DFT results

Crystal; Space group; Method; Result
N4Ti4V; I4/m, No. 87; r2SCAN meta-GGA; "unscreened Drude plasma energy 3.57 eV; lowest unscreened intraband plasma energy over electric-field directions 3.51 eV; lowest volume plasmon energy Ep 13.35 eV; plasmonic quality factor −ε1/ε2 at 633 nm 0.33; solar absorptivity of the opaque material 38 %; daylight transmittance of a 10 nm film 24 %"
Au5InTe; P4/mmm; r2SCAN meta-GGA; "real part of the relative permittivity at 633 nm -15; optical dielectric constant (imaginary part, 633 nm) 15"
BiCaSc; I4/mmm, No. 139; r²SCAN+rVV10; "n(Sc 3d) per atom summed over filled states 1.9; barycentre of the filled part of the Sc 3d band referenced to the Fermi energy -1.42 eV; n(Bi 6s) per atom summed over filled states 1.7; barycentre of the filled part of the Bi 6s band referenced to the Fermi energy -11.55 eV; n(Bi 6p) per atom summed over filled states 4.5; barycentre of the filled part of the Bi 6p band referenced to the Fermi energy -3.06 eV"
Ir2Ni2Rh3; P-1, No. 2; r2SCAN meta-GGA; "C24 23.0 GPa; C25 13.1 GPa; C26 -40.0 GPa; C34 -26.3 GPa; C35 11.7 GPa; C36 16.5 GPa"
GaHfTa2; Cmcm, No. 63; r2SCAN meta-GGA; "Bader volume averaged over Hf sites 16.6 Å3; Bader volume averaged over Ta sites 17.8 Å3; Bader volume averaged over Ga sites 21.9 Å3"
InGeTe; R-3m; r²SCAN+rVV10; "unsigned quadrupole coupling constant (QCC) of Ge 17.2 MHz; Ge NQR frequency ν_NQR (highest line) 2.87 MHz; zz component of the Te electric-field-gradient tensor in its principal axis system -5.48 ×10²¹ V/m²; asymmetry parameter of the electric field gradient at Te 0.00"
B2Ca2Pd7Sr; R-3m, No. 166; r2SCAN meta-GGA; "n(Pd 4d) per atom summed over filled states 9.3; barycentre of the filled part of the Pd 4d band referenced to the Fermi energy -3.37 eV; n(B 2p) per atom summed over filled states 2.4; barycentre of the filled part of the B 2p band referenced to the Fermi energy -4.49 eV"
AsBaMn2P; I4mm, No. 107; r2SCAN meta-GGA; "C11 118 GPa; C12 13.9 GPa; C13 30.8 GPa; C33 85.7 GPa; C44 25.8 GPa; C66 36.0 GPa"
CTe5Y5; C2/m, No. 12; r²SCAN+rVV10; "ε2 at 3 eV excluding the intraband (Drude) term 8.0; ε2 at 5 eV excluding the intraband (Drude) term 8.2"
O9Pr2W2; P2_1/c, No. 14; r2SCAN meta-GGA; VB1–VB2 splitting 0.00 eV
As2BK2Rb; C2/c, No. 15; r²SCAN+rVV10; "mean atoms-in-molecules (AIM) charge on Rb 0.76 e; mean atoms-in-molecules (AIM) charge on K 0.78 e; mean atoms-in-molecules (AIM) charge on B -0.31 e; mean atoms-in-molecules (AIM) charge on As -1.01 e"
AgTaNbS4; P3m1; r²SCAN+rVV10; "ε2 at 3 eV excluding the intraband (Drude) term 10; ε2 at 5 eV excluding the intraband (Drude) term 9.6"
IrZr2; I4/mcm, No. 140; r2SCAN meta-GGA; nearest-neighbour Zr–Ir distance 2.80 Å
GaMn2V; P4/mmm, No. 123; r2SCAN meta-GGA; "nearest-neighbour Mn–V distance 2.62 Å; nearest-neighbour Mn–Ga distance 2.66 Å"
As2S4Sr; Cc, No. 9; r²SCAN with spin–orbit coupling; "spin splitting of the valence band 2 meV; SOC-induced conduction-band spin splitting 33 meV"
B3Ba4N6Sr; Im-3m, No. 229; r2SCAN meta-GGA; density of states at the Fermi energy 0.67 per eV per atom
C7H10AgN3O3; P-1, No. 2; r²SCAN+rVV10 shifted to the HSE06 gap; "static index of refraction (electronic only) 1.78; electronic part of the relative permittivity (εel) 3.18; 589 nm refractive index 1.82; birefringence in the long-wavelength limit 0.241; refractive-index anisotropy at 589 nm 0.264; Abbe value 28"
F6HgRhTl; P312, No. 149; HSE06 hybrid DFT; "calculated minimum direct energy gap 3.81 eV; calculated band gap in the presence of spin-orbit coupling 3.32 eV; calculated lowest direct energy gap with spin–orbit effects 3.66 eV"
AlBr6K; P1, No. 1; r²SCAN+rVV10; "effective mass of electrons at an angle of 22° to [101] 1.4 m_0; effective electron mass at 10° to the b* axis 17 m_0"
Br2I4Rb2Zr; I4/mmm, No. 139; r²SCAN+rVV10 shifted to the HSE06 gap; "calculated E_onset − Eg 0.26 eV; photon energy at which the direct absorption coefficient reaches 10 μm⁻¹ 3.08 eV; direct-transition absorption coefficient α(589 nm) 0.00 per μm; η_max of an ideal 0.5 μm thick solar cell (direct transitions only) 6.1 %"
Cu7Sn; Fm-3m, No. 225; r2SCAN meta-GGA; density of states at the Fermi energy 0.24 per eV per atom
C12H12Cu2N8; P2_1/c, No. 14; r²SCAN+rVV10; "zz component of the Cu electric-field-gradient tensor in its principal axis system 14.0 ×10²¹ V/m²; asymmetry parameter of the electric field gradient at Cu 0.03; unsigned quadrupole coupling constant (QCC) of Cu 74.6 MHz; Cu NQR frequency ν_NQR (highest line) 37.3 MHz"
CsBa2NpO5; Immm; r2SCAN meta-GGA; size of the spin moment per neptunium atom with spin-orbit interaction included 1.71 μB
Tc2Cl8F; C2/m; r²SCAN+rVV10; "mean atoms-in-molecules (AIM) charge on Tc 1.83 e; mean atoms-in-molecules (AIM) charge on Cl -0.37 e; mean atoms-in-molecules (AIM) charge on F -0.67 e"
Ag2FrPo2Rb; P-3m1, No. 164; r²SCAN+rVV10; "Bader volume averaged over Fr sites 44.9 Å3; Bader volume averaged over Rb sites 28.9 Å3; Bader volume averaged over Ag sites 29.6 Å3; Bader volume averaged over Po sites 47.4 Å3"
Ca2Pt4InSn3; P-4m2; r2SCAN meta-GGA; "real part of the relative permittivity at 633 nm -8.0; optical dielectric constant (imaginary part, 633 nm) 11"
NiVAsO6; P-31c; r²SCAN+U; "electron mass m* in the basal (ab) plane 0.84 m_0; electron effective mass along [001] 6.1 m_0"
La6Mg2N; Fm-3m, No. 225; r2SCAN meta-GGA; volume 31.6 Å³/atom
Cs2BaCu2Cl6; C2/m; r²SCAN+rVV10 shifted to the HSE06 gap; "refractive index at 10° from [001] at a wavelength of 589 nm 1.71; RI at 589 nm (along b) 1.72; refractive index at 589 nm for light polarized almost perpendicular to the bc plane 1.74"
RbS5Tl; Cm, No. 8; r²SCAN with spin–orbit coupling; "spin splitting of the valence band 41 meV; SOC-induced conduction-band spin splitting 130 meV; conduction-band spin-splitting constant α 0.41 eV Å"
Ga4Ir3RhY2; P-4m2, No. 115; r2SCAN meta-GGA; volume 17.9 Å³/atom
FeTi3Sb2(PO4)6; R3; r²SCAN+U; "energy separation between the spin-up and spin-down valence band maxima 0.45 eV; opposite-spin conduction band edge above the CBM 0.05 eV"